Simulation summary

Calculations on beryllium and titanium co-doped zinc blende GaN, 16.7 at.% Be and 16.7 at.% Ti on the cation sublattice (zero pressure, one Ga32Be8Ti8N48 SQS) with r²SCAN+rVV10 yield a mean Ga charge state from Bader partitioning, positive for electron loss of 1.64 e, a mean Ti charge state from Bader partitioning, positive for electron loss of 2.02 e, a mean Be charge state from Bader partitioning, positive for electron loss of 1.73 e and a mean N charge state from Bader partitioning, positive for electron loss of -1.72 e.